DFT results

formula	symmetry	case	functional	remark	on-site force constant of F (softest direction) [eV/Å²]	on-site force constant of F (intermediate direction) [eV/Å²]	on-site force constant of F (stiffest direction) [eV/Å²]
zinc-blende GeSi	F-43m	interstitial F, ordered model, charge +1	r²SCAN	rough, as an atom is too loosely held to be harmonic; its structure depends on the supercell's size	0.6	1.1	22.9